| formula | symmetry | system | method | result |
|---|---|---|---|---|
| MoSi2 | I4/mmm | cleavage through a sheet of Sb on Si sites in the (001) plane, C11b structure, 2.44 Sb per nm² or 1 per 4 primitive cells of the plane, neutral cell, cut between atomic planes 1.33 Å apart, with Si outermost on both sides | r²SCAN | unrelaxed separation energy at an opening displacement of 0.25 Å 0.351 J m-2; unrelaxed separation energy at an opening displacement of 0.45 Å 0.910 J m-2; unrelaxed separation energy at an opening displacement of 0.57 Å 1.283 J m-2; unrelaxed separation energy at an opening displacement of 0.65 Å 1.533 J m-2; unrelaxed separation energy at an opening displacement of 0.9 Å 2.270 J m-2; unrelaxed separation energy at an opening displacement of 1.4 Å 3.287 J m-2 |
| gallium nitride | P6_3mc, no. 186 | cleavage through a sheet of interstitial Cu in the (10-10) plane, wurtzite-type, 1 Cu per 4 planar primitive cells (1.51 at./nm²), electrically neutral cell, fracture through the 1.84 Å gap between atomic planes, Ga and N in the outermost layer of each face | r²SCAN | energy per unit area to pull the two halves far apart without relaxation 3.901 J m-2 |